B3LYP-D4/C-PCM with no outer waters run on [Sc(C6H5O7)(OH)(H2O)3]- in aqueous media, distorted capped trigonal prismatic, singlet, ligand bound by 1 alcohol OH and 2 carboxyl O, protonated at coordinated alcohol O; ligand, in any protonation state: citrate finished: shortest bond length from Sc to the ligand's carboxyl O = 2.144 Å, longest bond length from Sc to the ligand's carboxyl O = 2.150 Å, bond length from Sc to the ligand's alcohol OH = 2.231 Å, bond length from Sc to hydroxide = 1.968 Å, shortest bond length from Sc to water = 2.252 Å, longest bond length from Sc to water = 2.354 Å